First-principles data

DD-RSH-CAM gives a cobalt-on-antimony substitution in BiSbTe$_{3}$ in P2/m (an ordered alloy) (remark: this charge state isn't settled) a nearest-neighbour Co–Te distance, charge state -1 of 2.84 Å and a displacement of Co from the lattice site in charge state -1 of 0.08 Å.